Simulation summary

Calculations on the cubic PbSe (110)/cubic CdSe (110) heterointerface with r²SCAN+rVV10 with HSE06 band edges (remark: this method missed its lab check) yield a conduction offset (film less substrate) of -0.22 eV.

With r²SCAN+rVV10 with HSE06 band edges, we obtain for the orthorhombic FeP2 (101)/tetragonal Pb2ZrTiO6 (110) [perovskite (100)] heterointerface (remark: this method missed its lab check) a conduction offset (film less substrate) of -0.12 eV.

With r²SCAN+rVV10 with HSE06 band edges, we obtain for Pna21 BiInO3(100) on F-43m GaAs(110) (remark: this method missed its lab check) a conduction offset (film less substrate) of 0.43 eV.

Calculations on the tetragonal TlInSe2 (211)/tetragonal GeO2 (110) heterointerface with r²SCAN+rVV10 with HSE06 band edges (remark: this method missed its lab check) yield a conduction offset (film less substrate) of 0.43 eV.

Calculations on the rhombohedral CuGaO2 (01-12)/cubic PbSe (100) heterointerface with r²SCAN+rVV10 with HSE06 band edges (remark: this method missed its lab check) yield a conduction offset (film less substrate) of 1.71 eV.

With r²SCAN+rVV10 with HSE06 band edges, we obtain for Fm-3m MgO(100) on Fm-3m PbSe(100) (remark: this method missed its lab check) a conduction offset (film less substrate) of 4.64 eV.

Calculations on F-43m GaAs(111)B on F-43m GaP(111)A, fit 4 with HSE06 (remark: not checked against measurements) yield a conduction offset (film less substrate) of -0.26 eV.

Calculations on the cubic Gd3Ga5O12 (110)/cubic PbSe (110) heterointerface with r²SCAN+rVV10 with HSE06 band edges (remark: 4f levels left out; this method missed its lab check) yield a conduction offset (film less substrate) of 1.79 eV.

Calculations on the monoclinic ScNbO4 (110)/cubic PbSe (110) heterointerface with r²SCAN+rVV10 with HSE06 band edges (remark: this method missed its lab check) yield a conduction offset (film less substrate) of 1.33 eV.

With r²SCAN+rVV10 with HSE06 band edges, we obtain for the cubic PbTe (100)/tetragonal Rb2CaH4 (001) heterointerface (remark: this method missed its lab check) a conduction offset (film less substrate) of -2.35 eV.

Calculations on the PbFCl-type NdOCl (001)/trigonal CaMg2Bi2 (0001) heterointerface with r²SCAN+rVV10 with HSE06 band edges (remark: 4f levels left out; this method missed its lab check) yield a conduction offset (film less substrate) of 0.12 eV.

Calculations on the rhombohedral GeSb2Te4 (0001)/hexagonal BN (0001) heterointerface with r²SCAN+rVV10 with HSE06 band edges (remark: this method missed its lab check) yield a conduction offset (film less substrate) of -3.23 eV.

Calculations on the monoclinic Al2Ge2O7 (11-1)/cubic PbS (110) heterointerface with r²SCAN+rVV10 with HSE06 band edges (remark: this method missed its lab check) yield a conduction offset (film less substrate) of 1.57 eV.

Calculations on the scheelite CaWO4 (001)/sillenite Bi12SiO20 (100) heterointerface with r²SCAN+rVV10 with HSE06 band edges (remark: this method missed its lab check) yield a conduction offset (film less substrate) of 1.49 eV.

Calculations on the monoclinic Bi2O3 (010)/tetragonal SnO2 (101) heterointerface with r²SCAN+rVV10 with HSE06 band edges (remark: this method missed its lab check) yield a conduction offset (film less substrate) of 1.79 eV.

With r²SCAN+rVV10 with HSE06 band edges, we obtain for the cubic TiPtGe (110)/cubic CsPbBr3 (110) heterointerface (remark: this method missed its lab check) a conduction offset (film less substrate) of 0.27 eV.